{"compound": "SrSn₃S₄", "space_group": "#6", "method": "r²SCAN+rVV10", "binding energy of a hydrogen-like acceptor [meV]": 7.9, "orbital radius of a hydrogen-like acceptor [Å]": 28.9, "binding energy of a hydrogen-like donor [meV]": 4.3, "orbital radius of a hydrogen-like donor [Å]": 58.1, "static permittivity that screens a point charge": 29.2}
{"compound": "Ge2SiSe6", "space_group": "I-42d", "method": "r²SCAN+rVV10", "binding energy of a hydrogen-like acceptor [meV]": 104.0, "orbital radius of a hydrogen-like acceptor [Å]": 7.6, "binding energy of a hydrogen-like donor [meV]": 181.4, "orbital radius of a hydrogen-like donor [Å]": 4.4, "static permittivity that screens a point charge": 9.2}